Computed values

- ε-In2S3(0001) surface, 8.8 Å thick film: PBE+D3(BJ) EA 5.12 eV
- IrMn (P4/mmm), (110) surface, 3.7 Å film: PBE (remark: doubtful) net spin moment 1.64 μB per atom
- trigonal MoSTe3W (P3m1, No. 156), neutral Mo monovacancy, 24-atom host supercell: r2SCAN (remark: doubtful) total spin magnetic moment of the cell 0.375 μB, maximum atom-resolved spin moment 0.055 μB
- monoclinic S4VW (C2/m, No. 12), free-standing 2D crystal, N = 3 layers: r2SCAN+D3(BJ)-ATM average DOS within approximately ±0.2 eV of the Fermi level 0.436 states/eV per atom